Simulation summary

harmonic transition-state theory on rev-vdW-DF2 gives the reaction NbF$_{5}$* + H* → NbF$_{4}$* + HF* on Si-terminated NbSi$_{2}$(10-12) (remark: this method missed its lab check on barriers; the saddle is only one stage's, and another may be higher; the barrier may be too low, as DFT didn't follow the whole path; DFT didn't follow the whole path) a log10 of the forward rate constant in s⁻¹ at 200 °C, per site at unit coverages of -5.8, a log10 of the forward rate constant in s⁻¹ at 300 °C, per site at unit coverages of -2.3, a log10 of the forward rate constant in s⁻¹ at 400 °C, per site at unit coverages of 0.2 and a log10 of the reverse rate constant in s⁻¹ at 300 °C, per site at unit coverages of 2.7.
HSE06-D3//r²SCAN+rVV10 gives RuCp2 adsorbed on hydroxylated monoclinic HfO2(-111), with 2.3 terminal OH, 2.3 bridging OH and 2.3 H2O per nm² (undissociated, 0.76 molecules/nm²) (remark: not checked against measurements) an E$_{ads}$ (negative for stable adsorption) of -0.92 eV.
binary-encounter-Bethe (BEB) theory on Hartree-Fock orbitals with an ωB97M-V threshold gives gaseous MgF(OH) (name: fluoro(hydroxo)magnesium) (remark: not checked against measurements) an electron-impact TICS at 100 eV of 5.26 Å², an electron-impact TICS at 200 eV of 4.49 Å², an electron-impact TICS at 500 eV of 2.81 Å² and an electron-impact TICS at 1000 eV of 1.75 Å².
CCSD(T)//ωB97X-D3(BJ) predicts that the gas-phase dissociative electron attachment e⁻ + SnHEt → SnH⁻ + C2H5 (remark: not checked against measurements) has a thermochemical onset at 0 K of 0.96 eV.
r2SCAN predicts that an In atom (with a share of the trapped electrons; neighbours O at 2.06, 2.14, 2.20 and 2.28 Å; nearest metal In at 2.74 Å; 3.97 Å from the defect) at interstitial H (charge -1; as a hydroxyl; nearest metals In at 2.6 Å, Ga at 2.7 Å, In at 2.8 Å, In at 2.9 Å and In at 2.9 Å) in amorphous In-Ga-Zn-O (In:Ga:Zn = 2:2:1) (remark: not checked against measurements; a learned potential made the glass; the structure isn't a minimum in HSE06; metals trap two of the electrons, and in HSE06 such forms are almost never as stable as charge +1; includes a lasting rearrangement of the glass; without the cell's charged background, about 0.2 eV higher per unit of positive charge; with the core hole its sign may differ) has a ΔE$_{B}$(In 1s, initial state) with respect to the pristine-film In average of 0.15 eV and an initial-state In 1s core-level shift (CLS) from the same atom's binding energy in the pristine structure of 0.25 eV.
PBEsol predicts that CW in No. 187 (WC-type crystal, [-12-10] shear loading on (10-10), cell otherwise free to relax) has a true shear stress at a shear strain of 1.4% of 3.37 GPa, a true shear stress at a shear strain of 3.5% of 8.51 GPa, a true shear stress at a shear strain of 7% of 16.6 GPa, a true shear stress at a shear strain of 10.5% of 24.4 GPa, a true shear stress at a shear strain of 14% of 31.2 GPa and a true shear stress at a shear strain of 17.5% of 36.4 GPa.
r²SCAN with HSE06 band edges gives As on the Hf site in ordered Hf$_{0.5}$Zr$_{0.5}$O$_{2}$ in No. 4 (ordered phase of the alloy) (remark: this method missed its lab check) a highest stable charge q of 1 e and a q$_{min}$ (lowest stable charge state) of -1 e.
r2SCAN predicts that interstitial H in amorphous In-Ga oxide (In:Ga = 1:5) (charge -1, as a hydroxyl whose O is bonded to Ga at 1.92 Å, In at 2.24 Å, with the next O 1.62 Å from H) (remark: a learned potential made the glass; this method's wavenumbers just missed their lab check) has a harmonic O-H stretching frequency of 3091 1/cm, an O–H bond distance of 0.996 Å and a net charge on H by Bader partitioning of 0.64 e.
binary-encounter-Bethe (BEB) theory on Hartree-Fock orbitals with an ωB97M-V threshold predicts that gaseous Si(NH2)(OMe)2 (name: amidodimethoxosilicon) (remark: not checked against measurements) has a peak value of the total electron ionisation cross-section Q$_{ion}$ of 13.7 Å² and a peak position of the electron-impact ionization cross section of 82 eV.
LAK on r²SCAN geometries gives a Zn atom (neighbours O at 1.93, 1.95 and 1.97 Å; H at 1.71 Å; nearest metal Zn at 2.77 Å; 1.71 Å from the defect) at interstitial H (charge -1; as H on metal; nearest metals Zn at 1.7 Å, Zn at 1.7 Å, In at 2.7 Å, In at 3.2 Å and Zn at 3.4 Å) in amorphous In-Ga-Zn-O (In:Ga:Zn = 2:1:2) (remark: such values missed their lab check; a learned potential made the glass; usually not the lowest form at this charge) a ⁶⁷Zn quadrupole coupling C_Q (eQV_zz/h) of 10.0 MHz and an asymmetry parameter η of the electric field gradient tensor of 0.28.
r²SCAN+rVV10 gives TiO$_{2}$ anatase ((101)-oriented film under -0.5% biaxial strain, space group C2/m) (remark: not checked against measurements) an average bond length d$_{av}$ of Ti of 1.942 Å, a shortest nearest-neighbour bond length at Ti sites of 1.921 Å, a Ti effective coordination number of 6, a largest deviation of Ti from its ideal lattice site of 0.01 Å and a largest deviation of O from its ideal lattice site of 0.01 Å.
scalar-relativistic r²SCAN gives a neutral Ar atom interacting with a neutral Ru atom in vacuum (pair potential normalized to the Coulomb repulsion of the bare nuclei, lowest electronic state obtained) (remark: not checked against measurements) a screening function χ at an internuclear separation of 0.6 Å of 0.0433, a screening function χ at an internuclear separation of 0.7 Å of 0.0307, a screening function χ at an internuclear separation of 0.8 Å of 0.0212, a screening function χ at an internuclear separation of 0.9 Å of 0.0144, a screening function χ at an internuclear separation of 1 Å of 0.0100 and a screening function χ at an internuclear separation of 1.1 Å of 0.00706.
PBE0-D3(BJ)//ωB97X-D3(BJ) gives the gas-phase dissociative electron attachment e⁻ + ZnEt(NCO) → Zn(NCO) + C2H5⁻ (remark: not checked against measurements) a thermochemical onset at 0 K of 3.33 eV.
r²SCAN molecular dynamics predicts that the recoil ejection of As from the surface of clean GaAs(110) surface (single recoil event of 7.916 eV, outermost As knocked outward at 0° to the surface normal, 3 As-Ga bonds to the substrate, 1.35 nm² supercell at 0 K) has an As restoring force (t = 152.2 fs) of 0.59 eV/Å and an As restoring force (t = 206.05 fs) of 0.20 eV/Å.
RPBE//rev-vdW-DF2 predicts that SiI2OC(CH3)(CHC(CH3)(O)) adsorbed on Co/Si-terminated CoSi(100) (remark: the same calculation in rev-vdW-DF2 missed its lab check; an adsorbate has partly split; some starts fell apart, so it may be short-lived) has a formation energy with gas-phase CH$_{4}$, H$_{2}$O, SiH$_{4}$, HI and H$_{2}$ molecules as reference of 3.66 eV.
one-shot HSE06 on r²SCAN+rVV10 orbitals and geometries predicts that a Pbcn ZrO$_{2}$ (101) slab in vacuum (8 cation layers) (2 adsorbed H$_{2}$O per face per 41 Å² surface unit cell, indices based on a 5.0 × 5.6 × 5.2 Å unit cell) (remark: not checked against measurements; the Pbcn crystal isn't quite a minimum; it may have no barrier to the lower form; sensitive to the arrangement of H; only metastable; the k-mesh can miss a band edge) has an IP (average of both sides) of 7.65 eV, an electron affinity averaged over both surfaces of 1.73 eV and a theoretical VBM–CBM gap (counting any surface states) of 5.92 eV.
r²SCAN+rVV10 gives the reaction O-H* + MoCl5 → O-MoCl4* + HCl at a full inhibitor layer of methanethiol (bound by MeSH + OH* → CH3S* + H2O; 4.5 per nm²) on a-Al$_{2}$O$_{3}$ (7.2 OH/nm²) (in-plane cell area 1.11 nm²) (remark: one patch of a glass that a learned potential made; the slab has a lower form) a H–Cl distance between the reacting atoms in the transition state of 1.45 Å, a Mo–O distance between the reacting atoms in the transition state of 1.91 Å, an O–H distance between the reacting atoms in the transition state of 1.33 Å and a Mo–Cl distance between the reacting atoms in the transition state of 2.86 Å.
r2SCAN predicts that shear displacement of 1/3[-12-10] across the (10-10) slip plane in Ru in No. 194 (remark: not checked against measurements) has a γ$_{us}$ (normal relaxation only) of 1213 mJ/m², a u$_{max}$/u$_{slip}$ on the γ-line, with relaxation only perpendicular to the slip plane of 0.4 and an ideal shear strength (atoms relaxed only normal to the slip plane) of 18.41 GPa.
rev-vdW-DF2 gives one Ti atom occupying the Si lattice site 2.6 Å below the Si/Ti-terminated (0001) face of Ti$_{5}$Si$_{3}$ a Ti z-coordinate relative to the top atoms of the clean slab (positive towards vacuum) of -2.53 Å, a distance of Ti from the ideal lattice position of 0.18 Å, a d_Ti–Ti (Ti atom to closest Ti) of 2.62 Å, a distance between Ti and the closest Si atom of 2.74 Å, an atoms-in-molecules (AIM) charge of titanium of -0.15 e and a maximum displacement of the host atoms of 0.21 Å.
r2SCAN gives an O atom (bonded to 1 In, 1 Ga and 2 Zn; 3.90 Å from the defect) at interstitial H (charge +1; as a hydroxyl; nearest metals Zn at 2.4 Å, Zn at 2.6 Å, Zn at 2.9 Å, In at 2.9 Å and In at 3.4 Å) in amorphous In-Ga-Zn oxide (In:Ga:Zn = 1:1:2) (remark: such values missed their lab check; a learned potential made the glass) a C_Q(¹⁷O) of 2.73 MHz and an asymmetry parameter η of the electric field gradient tensor of 0.44.
RPBE//r²SCAN+rVV10 gives the etch step (*Si)Si(OH)3 + H2O(g) → *SiH + Si(OH)4(g) (H2O breaking the last Si-Si back bond; once the site has reacted with 2 H2O) on (111) surface of silicon with every outermost atom terminated by a single hydrogen atom (A$_{cell}$ = 1.15 nm²) (remark: r2SCAN+rVV10 missed its lab check on barriers) an E$_{a}$ (from the adsorbed state) of 1.44 eV and a relative TS energy (separated reactants = 0) of 1.23 eV.
r2SCAN predicts that fluorine substituting for oxygen in amorphous indium gallium zinc oxide (In:Ga:Zn = 1:1:4) (site: O, original coordination: 4 Zn (1.99, 2.03, 2.04, 2.09 Å)) (remark: a learned potential made the glass; not checked against measurements; one site in one model; in a larger cell the conduction band may take its electrons) has a (+/−) defect level below the bottom of the conduction band of -0.88 eV.
LAK on r²SCAN geometries gives an In atom (neighbours O at 2.06, 2.07, 2.12, 2.19 and 2.19 Å; nearest metal Ga at 2.90 Å; 4.53 Å from the defect) at an O vacancy (charge +1; the missing O was bonded to 2 In and 1 Ga; nearest metals Ga at 1.7 Å, In at 2.0 Å, In at 2.3 Å, Ga at 3.3 Å and Zn at 3.8 Å) in reduced-density amorphous InGaZnO$_{4}$ (ρ = 4.75 g cm⁻³) (remark: a learned potential made the glass; this form is never the stable one in HSE06) a N$_{s}$↑ − N$_{s}$↓ in the atom's PAW sphere of 0.002 electrons, a spin-up minus spin-down p occupancy of the atom's PAW sphere of 0.001 electrons and a d component of the site-projected spin magnetisation (PAW sphere) of 0.000 electrons.
r²SCAN+rVV10 predicts that tBuOH adsorbed on TiN(111), with a full layer of NH in the places of the next N (undissociated, 1.08 molecules/nm²) (remark: an idealized termination) has a d$_{min}$(H···N) for O-H···N hydrogen bonds donated by the adsorbate of 2.31 Å.
PBE0-D3(BJ) gives the gas-phase reaction [Sr(NH2)2]2 → 2 Sr(NH2)2 (remark: not checked against measurements) a dissociation enthalpy at 298 K of 277.7 kJ mol⁻¹ and a ΔS$_{rxn}$ at 298 K and 1 bar of 175 J/(mol K).
PBEsol gives 1/2⟨111⟩ screw dislocation with an S interstitial in Mo in No. 229 (Burgers vector b = 1/2⟨111⟩, ξ = ⟨111⟩, linear defect density of 1 per 8.1 Å) a shortest interatomic distance to S in the bulk crystal of 2.14 Å and a Löwdin atomic charge on S (bulk) of 0.30 e.
LDA predicts that layered hexagonal Ga$_{0.75}$Sc$_{0.25}$N alloyed with Y (4.17% of the cation sublattice), flat layers imposed (zero pressure, one Ga$_{34}$Sc$_{12}$Y$_{2}$N$_{48}$ SQS) (remark: not checked against measurements) has an a-axis lattice constant of 3.417 Å and a c-axis length of 4.534 Å.
scalar-relativistic PBE0 predicts that an isolated pair of neutral Li and Pb atoms (lowest electronic state found, classical scattering by the repulsive part of the potential, by centre-of-mass energy) (remark: not checked against measurements) has an elastic momentum-transfer cross section Q$_{m}$ at 100 eV of 2.46 Å², an elastic momentum-transfer cross section Q$_{m}$ at 300 eV of 1.31 Å², an elastic momentum-transfer cross section Q$_{m}$ at 1000 eV of 0.573 Å² and an elastic momentum-transfer cross section Q$_{m}$ at 3000 eV of 0.241 Å².
r²SCAN + spin-orbit coupling gives Au$_{3}$Ga$_{2}$Rb in No. 62 (r2SCAN-relaxed structure, b < c < a) a Sharvin conductance per unit area through the (001) plane of 0.148 ×10¹⁵ S/m², a Sharvin conductance per unit area through the (100) plane of 0.198 ×10¹⁵ S/m², a Sharvin conductance per unit area through the (010) plane of 0.304 ×10¹⁵ S/m², a Sharvin conductance per unit area through the (110) plane of 0.300 ×10¹⁵ S/m², a Sharvin conductance per unit area through the (101) plane of 0.164 ×10¹⁵ S/m² and a Sharvin conductance per unit area through the (011) plane of 0.258 ×10¹⁵ S/m².
PBEsol gives wurtzite GaN with Sc on 33.3% of the cation sites (stress-free, one quasi-random Ga32Sc16N48 cell, uniform polarization reversal through the layered hexagonal structure) (remark: the same calculation in r2SCAN+rVV10 missed its lab check; real films switch at far lower fields) a forward intrinsic coercive field (maximum-slope estimate from the switching path) of 17.7 MV/cm and a homogeneous-switching coercive field from the path's steepest slope, backward of 17.6 MV/cm.
HSE06-D3(BJ)//r²SCAN+rVV10 with a ωB97M-V cluster correction predicts that the etch step (*Ge)(*GeH)2GeH + HF(g) + H2O(g) → (*Ge)(*GeH)GeHF + *GeH2 + H2O(g) (HF breaking the Ge-Ge chain bond, with H2O as the proton's relay) on (110) surface of germanium with every outermost atom terminated by a single hydrogen atom (A$_{cell}$ = 1.36 nm²) (remark: r2SCAN+rVV10 missed its lab check on barriers; a lower path may exist) has an E$_{a}$ (from the adsorbed state) of 2.34 eV, a relative TS energy (separated reactants = 0) of 1.70 eV and a reverse activation energy relative to the adsorbed products of 1.46 eV.
r2SCAN gives Ta at the Σ3 (111)[1-10] symmetric tilt grain boundary (coherent twin) in fcc Cu (substituting for Cu, 3.01 solute atoms per nm²) (remark: the solute's site lies off the boundary plane) a nearest-neighbor Ta-Cu distance (shortest) of 2.53 Å, a QTAIM (Bader) atomic charge of the Ta solute of 1.14 e and a change in grain boundary normal expansion with respect to the clean boundary of 0.14 Å.